Co-site Pt (PtCo) in Ru2IrCo (space group P-6m2, #187) (x_Pt = 25%) was studied in r²SCAN, where its density of states N(E) averaged over approximately EF ± 0.4 eV equals 0.983 states/eV per atom, its spin polarisation near the Fermi level equals 1.08 % and its largest local magnetic moment (spin contribution) equals 1.632 Bohr magnetons.
Within HISS, CsPbAs (0 1 0) (space group R3m, #160) (t_film = 6.5 Å) is found to have a calculated band gap Eg of 0.91 eV.
IrPd3 (1 0 0) (space group I4/mmm, #139) (t_film = 5.8 Å) was studied in GGA-PBEsol, where its calculated band gap Eg equals 0.00 eV.
A neutral Nb vacancy (VNb) (site 2 of 7) in Nb13W3 (space group Amm2, #38) (periodic cell with 32 atoms) was studied in r²SCAN, where its density of states N(E) averaged over approximately EF ± 0.4 eV equals 1.074 states/eV per atom.
Cs2UI6 (space group Fm-3m, #225) was studied in PET-OMat-S (machine-learned potential), where its average volume per atom equals 50.9 Å³ per atom.
The (11-20) surface of Sc4Ir3Ag (space group R-3m) (6.8 Å film) was studied in HSE, where its WF equals 3.91 eV.
A neutral Pd vacancy (VPd) (site 2 of 4) in Hf2MnPd9 (space group P4/mmm, #123) (24-atom simulation cell, with respect to the elemental phases) was studied in HSE (remark: doubtful: it includes the strain energy of another functional's geometry), where its ΔEf equals 2.25 eV.
A neutral Sc vacancy (VSc) (site 4 of 4) in ordered Sc0.625In0.25Al0.125N (space group C222, #21) (periodic cell with 48 atoms) was studied in HSE, where its calculated max. energy gap near EF equals 2.425 eV and its calculated energy of the lowest unoccupied state relative to the highest occupied state equals 0.000 eV.
Within GGA-PBEsol, MnAl2Ge (space group Cmcm) is found to have a net spin moment of 0.10 Bohr magnetons per atom.
TaVMo (space group Imma, #74) was studied in HSE (remark: doubtful: it includes the strain energy of another functional's geometry), where its enthalpy of formation equals -0.20 eV atom⁻¹.
Sn-site Sc (ScSn) (10-fold site) in Pt2Sn3 (space group P63/mmc, #194) (x_Sc = 4.17%) was studied in optB86b-vdW, where its density of states N(E) averaged over approximately EF ± 0.4 eV equals 0.338 states/eV per atom.
Within HSE, Ba3SrO8 (space group Fmmm) is found to have an average volume per atom of 17.5 Å³ per atom.